DFT results

compound & space group & case & functional & remark & IP [eV] \\
\hline
wurtzite CuCl & P63mc & (11-20) surface, 7.4 Å film & DFT-LDA & - & 5.55 \\
BiSb$_3$S$_3$Te$_3$ & Cm & nanosheet, 2 layers & r2SCAN+D3(BJ) & doubtful & 5.32 \\